PBEsol on r²SCAN+rVV10 geometries run on unsupported 6-cation-layer Hf₀.₅Zr₀.₅O₂ (001) slab cleaved from the monoclinic P21/c phase, layer-ordered Hf/Zr, (2×1) surface cell, no adsorbates, 2 Ga on Hf sites with 1 O vacancy per 53 Å² cell, dopants one cation layer below the surface on the face with the lower pre-doping vacuum level (remark: the same calculation in r2SCAN+rVV10 missed its lab check; includes a lasting rearrangement of the host; the doped film is only metastable with the dopants in the middle) finished: segregation energy from the film's middle (negative if favorable) = -0.289 eV per Ga